{"compound": "orthorhombic Ni₂V₂NbTa", "space_group": "Amm2", "method": "PBE", "net magnetic moment [μB per atom]": 0.0}
{"compound": "rhombohedral Ni₃Li₃TeO₈", "space_group": "R3̄m", "method": "r2SCAN", "net magnetic moment [μB per atom]": 0.3}
{"compound": "YAl2", "space_group": "Fd-3m", "method": "PET-OMat-S (machine-learned potential)", "shear modulus (Hill average) [GPa]": 61.52, "Young's modulus (Hill average) [GPa]": 145.0, "elastic constant C11 [GPa]": 163.8, "elastic constant C12 [GPa]": 30.89, "elastic constant C44 [GPa]": 58.43, "measured": "C11 = 171 GPa"}
{"compound": "palladium (Pd)", "system": "ε_[111] = -0.5%, uniaxial", "method": "PBE", "density of states within about 0.2 eV of the Fermi level [states/eV per atom]": 2.243, "mean Fermi velocity [10⁵ m/s]": 2.752, "energy relative to the unstrained cell [meV/atom]": 0.184, "uniaxial stress, positive in tension [GPa]": -0.840}
{"compound": "monoclinic Sn₃Ge₂Si", "space_group": "Cm", "method": "r2SCAN", "formation energy [eV per atom]": 0.1}
{"compound": "trigonal PbAg₂GeO₄", "space_group": "P3̄m1", "method": "SevenNet-l3i5 (machine-learned potential)", "volume [Å³ per atom]": 16}
{"compound": "Co2GaAl2", "space_group": "P3m1", "method": "MACE-MPA-0 (machine-learned potential)", "lowest optical phonon at the zone centre (negative if imaginary) [cm⁻¹]": 144.8}
{"compound": "rhombohedral antimony", "method": "PBE", "remark": "doubtful: the k-mesh, or the interpolation on it, may be too coarse", "density of states within about 0.2 eV of the Fermi level [states/eV per atom]": 0.064}
{"compound": "Fe", "space_group": "Fm-3m", "method": "PBEsol", "remark": "doubtful", "density of states within about 0.2 eV of the Fermi level [states/eV per atom]": 1.597, "mean Fermi velocity [10⁵ m/s]": 3.785, "shear modulus (Hill average) [GPa]": 196.8, "Young's modulus (Hill average) [GPa]": 488.8, "elastic constant C11 [GPa]": 472.1, "elastic constant C12 [GPa]": 237.9, "measured": "Fe (bcc, Im-3m): shear modulus = 83 GPa; Fe (α, Im-3m): Young's modulus = 210 GPa (293 K)"}
{"compound": "monoclinic WHfO₅", "space_group": "C2", "method": "r2SCAN", "mean electron effective mass [electron masses]": 2.33}
{"compound": "hexagonal Nb₃TaN₄", "space_group": "P6̄m2", "system": "+1.5% isotropic strain within the (0001) plane", "method": "PBE", "volume [Å³ per atom]": 11}
{"compound": "tetragonal Rb₂BrCl", "space_group": "P4/mmm", "method": "optB88-vdW", "volume [Å³ per atom]": 32}
{"compound": "CdHgTe2", "space_group": "P-6m2", "system": "started as Amm2", "method": "PBE+D3(BJ)", "remark": "doubtful", "density of states within about 0.2 eV of the Fermi level [states/eV per atom]": 0.269}
{"compound": "orthorhombic AlB₃N₄", "space_group": "Imm2", "system": "external pressure of 1 GPa", "method": "GFN1-xTB (tight binding)", "volume [Å³ per atom]": 11}
{"compound": "orthorhombic ZrHfSi₂O₈", "space_group": "Cmm2", "system": "at the lattice parameters of HfZrTi₂O₈", "method": "PBE", "remark": "doubtful", "mean electron effective mass [electron masses]": 0.69}
{"compound": "orthorhombic WGeSi", "space_group": "Cmmm", "system": "+1.2% isotropic strain within the (001) plane", "method": "PBE", "longest distance from Si to its first shell of neighbours [Å]": 2.775, "strain normal to the (001) plane [%]": -0.410}